Calculated properties

reaction Ru(C6H6)(chd)* → Ru(C6H6)* + chd* on Ru(10-15) precovered with 1.2 chd per nm², 1.69 nm² cell, chd: 1,3-cyclohexadiene | harmonic transition-state theory on rev-vdW-DF2 (remark: this method missed its lab check on clean surfaces' barriers; DFT didn't follow the whole path; may be too fast, as any rise to the separated fragments isn't counted) | base-10 logarithm of the reaction probability per incident gas molecule at 300 °C, if not blocked by the layer 0.0
Ir(acac)(CO)2* → Ir(acac)(CO)* + CO* step on iridium (111) bearing 15.5 Zn per nm², 1.61 nm² cell, acac: acetylacetonate | harmonic transition-state theory on RPBE//rev-vdW-DF2 (remark: may be too fast, as any rise to the separated fragments isn't counted) | log10 of the reactive sticking probability at 300 °C -21.2
reaction SiH3Cl* → SiH2Cl* + H* on Si-terminated CoSi2(111) precovered with 1.8 PF3 per nm², 1.12 nm² cell | harmonic transition-state theory on optB88-vdW//rev-vdW-DF2 (remark: the same calculation in rev-vdW-DF2 missed its lab check on clean surfaces' barriers; any barrier to entering the layer is left out; the saddle is mainly another motion than the bond's breaking; DFT didn't follow the whole path) | base-10 logarithm of the reaction probability per incident gas molecule at 300 °C, if not blocked by the layer -3.9
the reaction Nb(CH3)3Cl2* → Nb(CH2)(CH3)2Cl2* + H* on Si-terminated NbSi2(10-12) precovered with 13.7 Si per nm², 1.53 nm² cell | harmonic transition-state theory on RPBE//rev-vdW-DF2 (remark: the layer has a lower arrangement that the search missed; may be too fast, as any rise to the separated fragments isn't counted) | log10 of the reactive sticking probability at 300 °C -16.2
reaction Rh(acac)(cod)* → Rh(cyclo[CH2CH2CHCHCH2CHCHCH])(acac)* + H* on Rh(211) precovered with 7.3 CO per nm², 1.78 nm² cell, acac: acetylacetonate, cod: 1,5-cyclooctadiene | harmonic transition-state theory on rev-vdW-DF2 (remark: this method missed its lab check on clean surfaces' barriers; any barrier to entering the layer is left out; may be too fast, as any rise to the separated fragments isn't counted) | base-10 logarithm of the reaction probability per incident gas molecule at 300 °C, if not blocked by the layer -1.0
the reaction Si3H8* → SiH3SiHSiH3* + H* on Si-terminated TaSi2(10-12) precovered with 7.9 CH3O per nm², 1.53 nm² cell | harmonic transition-state theory on r2SCAN+rVV10//rev-vdW-DF2 (remark: the same calculation in rev-vdW-DF2 missed its lab check on clean surfaces' barriers; the layer has a lower arrangement that the search missed; the surface itself rearranges; counts from the reactant's rearranged layer; the top may be too high, as its layer is in a higher form than the reactant's; the search may have missed a lower arrangement of the layer; may include a further rebuilding of the surface; getting through the layer probably has a higher barrier; only an estimate, as no saddle converged; further bonds break past the saddle) | base-10 logarithm of the reaction probability per incident gas molecule at 300 °C, if not blocked by the layer -15.3
reaction CH3CH(CH3)OH* → CH3CH(CH2)OH* + H* on Mo(110) with 1.1 toluene per nm² preadsorbed, 1.75 nm² cell | harmonic transition-state theory on rev-vdW-DF2 (remark: this method missed its lab check on clean surfaces' barriers; any barrier to entering the layer is left out; may be too fast, as any rise to the separated fragments isn't counted) | base-10 logarithm of the reaction probability per incident gas molecule at 300 °C, if not blocked by the layer -2.3
reaction Ti(N(CH3)2)2Cl2* → Ti(N(CH3)2)Cl2* + N(CH3)2* on Si-terminated C54-TiSi2(111) precovered with 5.1 I per nm², 1.36 nm² cell | harmonic transition-state theory on rev-vdW-DF2 (remark: this method missed its lab check on clean surfaces' barriers; the surface itself rearranges; any barrier to entering the layer is left out; only an estimate, as no saddle converged; may be too fast, as any rise to the separated fragments isn't counted) | base-10 logarithm of the reaction probability per incident gas molecule at 300 °C, if not blocked by the layer -9.5
reaction Cu(P(CH3)3)(Cp)* → Cu(cyclo[CCHCHCHCH])(P(CH3)3)* + H* on Al-terminated θ-CuAl2(001) precovered with 6.0 C2H5 per nm², 1.83 nm² cell | harmonic transition-state theory on r2SCAN+rVV10//rev-vdW-DF2 (remark: the same calculation in rev-vdW-DF2 missed its lab check on clean surfaces' barriers; the barrier may be too high, as the path starts above the reactants' lowest state; the surface itself rearranges; the layer rearranges into a higher form than its reference, and a lower one may exist; the search may have missed a lower arrangement of the layer; may be too fast, as any rise to the separated fragments isn't counted) | base-10 logarithm of the reaction probability per incident gas molecule at 300 °C, if not blocked by the layer -23.1
the reaction Ti(N(CH3)2)2Cl2* → Ti(N(CH3)2)2Cl* + Cl* on Al-terminated γ-TiAl(110) precovered with 17.5 Al per nm², 1.37 nm² cell | harmonic transition-state theory on RPBE//rev-vdW-DF2 (remark: may be too fast, as any rise to the separated fragments isn't counted) | log10 of the reactive sticking probability at 300 °C -14.0
reaction Ni(CH2CHCH2)(Cp)* → Ni(CH2CHCH2)* + (Cp)* on Ni-terminated δ-Ni2Si(100) (axes b < a < c) precovered with 5.7 CH3 per nm², 1.05 nm² cell | harmonic transition-state theory on optB88-vdW//rev-vdW-DF2 (remark: the same calculation in rev-vdW-DF2 missed its lab check on clean surfaces' barriers; the layer rearranges into a higher form than its reference, and a lower one may exist; any barrier to entering the layer is left out; no saddle, and the path may rise further; may be too fast, as any rise to the separated fragments isn't counted) | base-10 logarithm of the reaction probability per incident gas molecule at 300 °C, if not blocked by the layer -3.6
dissociation of adsorbed Si2Cl6 into 2 adsorbed SiCl3 on the Si-terminated NiSi2(111) surface precovered with 15.6 Si per nm², 1.15 nm² cell | harmonic transition-state theory on RPBE//rev-vdW-DF2 (remark: a lower path, on which other bonds change too, may exist; only an estimate, as no saddle converged; may be too fast, as any rise to the separated fragments isn't counted; further bonds break past the saddle) | log10 of the reactive sticking probability at 300 °C -32.0
reaction SiH3N(CH3)2* → N(CH3)2* + SiH3* on the Co/Si termination of CoSi(100) precovered by iPr-amd at 1.3 per nm², 1.56 nm² cell, iPr-amd: N,N'-diisopropylacetamidinate | harmonic transition-state theory on RPBE//rev-vdW-DF2 (remark: the program warned about an electronic state; only an estimate, as no saddle converged; may be too fast, as any rise to the separated fragments isn't counted) | base-10 logarithm of the reaction probability per incident gas molecule at 300 °C, if not blocked by the layer -20.7
reaction AlH3(N(CH3)3)* → AlH2(N(CH3)3)* + H* on Al/Sc-terminated Al3Sc(111) precovered with 2.5 Me-amd per nm², 2.03 nm² cell, Me-amd: N,N'-dimethylacetamidinate | harmonic transition-state theory on optB88-vdW//rev-vdW-DF2 (remark: the same calculation in rev-vdW-DF2 missed its lab check on clean surfaces' barriers; the layer rearranges into a higher form than its reference, and a lower one may exist; may be too fast, as any rise to the separated fragments isn't counted) | base-10 logarithm of the reaction probability per incident gas molecule at 300 °C, if not blocked by the layer 0.0